Simulation summary

r2SCAN run on Sc3Au2AlZn3 (Cm) finished: mean nearest-neighbour (NN) distance of zinc for a coordination number of 3 = 2.546 Å, mean nearest-neighbour (NN) distance of aluminum for a coordination number of 3 = 2.548 Å
r2SCAN run on Sc3Au2Al2Zn2 (Cm) finished: mean nearest-neighbour (NN) distance of zinc for a coordination number of 3 = 2.570 Å, mean nearest-neighbour (NN) distance of aluminum for a coordination number of 3 = 2.555 Å